First-principles data

GGA-PBEsol predicts that Ag₄Te₃SeS₂ (Cm) has a DOS near E_F (about ±0.4 eV) of 0.382 states/eV per atom and an alloy formation enthalpy from the C2/m parent compounds Ag₂Te₂S and Ag₂Se₂S of -1.394 meV per atom.

PET-OMat-S (machine-learned potential) predicts that Cr_W in TaWV₂C₄ (P2/m) (on 1 of 4 sublattice sites) has a substitution energy E_sub of 0.02 eV.

HSE gives a neutral Te interstitial in Y8ZnTe4Se3 (R-3m) (32-atom cell) a DOS near E_F (about ±0.4 eV) of 0.386 states/eV per atom.

HSE predicts that Sb_Cd in wurtzite cadmium(II) selenide (P6₃mc) (on 1 of 18 sublattice sites) (remark: doubtful) has a substitution energy E_sub of 3.16 eV.